Simulation summary

Mn-decorated Σ9 (114)[1-10] symmetric tilt grain boundary in fcc Cu, on Cu sites, solute coverage 3.69 atoms/nm² by PBEsol (remark: a lower structure may exist) => magnetic moment of the Mn solute 3.46 Bohr magnetons
Mn substituting for Al at the Σ3 (112)[1-10] symmetric tilt grain boundary in CsCl-type NiAl, solute coverage 2.49 atoms/nm² by LDA => magnetic moment of the Mn solute 3.11 Bohr magnetons